Task: estimate the LDA result for VSnS4 in Imma.
Answer: average DOS within approximately ±0.4 eV of the Fermi level 0.568 states/eV per atom, spin polarization P close to the Fermi level 37.80 % and largest local spin magnetic moment μ_spin 0.836 μ_B

Task: estimate the LDA result for SnGeSi3 in C2/m.
Answer: average DOS within approximately ±0.4 eV of the Fermi level 0.070 states/eV per atom

Q: What does HSE06 give for PtPd8 in I4/mmm?
A: The average DOS within approximately ±0.4 eV of the Fermi level is 1.312 states/eV per atom.

Q: What does BEEF-vdW give for a tin dopant on an aluminum site (SnAl) (next to 6 Al, 1 Cu, 1 Pt and 4 W) in W4PtCuAl10 in Fmmm (1 in 20)?
A: The average DOS within approximately ±0.4 eV of the Fermi level is 0.324 states/eV per atom.

Task: estimate the r²SCAN result for ScZnVO4 in Imma.
Answer: average DOS within approximately ±0.4 eV of the Fermi level 0.251 states/eV per atom, spin polarization P close to the Fermi level 100 % and largest local spin magnetic moment μ_spin 1.622 μ_B

Q: What does GGA-PBEsol give for FePt4Ni3 in P4mm?
A: The average DOS within approximately ±0.4 eV of the Fermi level is 1.228 states/eV per atom, the spin polarization P close to the Fermi level is -33.42 % and the largest local spin magnetic moment μ_spin is 3.049 μ_B.

Q: What does GGA-PBEsol give for a neutral native oxygen interstitial (O_i) in FeBiO4 in Cmmm (24-atom cell)?
A: The average DOS within approximately ±0.4 eV of the Fermi level is 0.422 states/eV per atom, the spin polarization P close to the Fermi level is -31.81 %, the total magnetization of the cell is 8.807 μ_B and the largest local spin magnetic moment μ_spin is 1.830 μ_B.

Task: estimate the BEEF-vdW result for a platinum dopant on a gold site (PtAu) (site 4 of 4) in Au4In3Sn3 in P3m1 (8.33% Pt).
Answer: average DOS within approximately ±0.4 eV of the Fermi level 0.408 states/eV per atom

Task: estimate the N12 result for an indium dopant on a tin site (InSn) in SnGe2 in I41/amd (1 in 10).
Answer: average DOS within approximately ±0.4 eV of the Fermi level 0.171 states/eV per atom

Q: What does HSE06 give for neutral interstitial carbon (C_i) in Hf2InN in P63/mmc (32-atom cell)?
A: The average DOS within approximately ±0.4 eV of the Fermi level is 0.273 states/eV per atom.

Q: What does LDA give for a platinum dopant on a tin site (PtSn) in zeta′-Au5Sn (25% Pt) (remark: doubtful)?
A: The average DOS within approximately ±0.4 eV of the Fermi level is 0.367 states/eV per atom.

Q: What does GGA-PBEsol give for a silver dopant on an iridium site (AgIr) in TaIrSi in Pnma (12.5% Ag)?
A: The average DOS within approximately ±0.4 eV of the Fermi level is 0.378 states/eV per atom.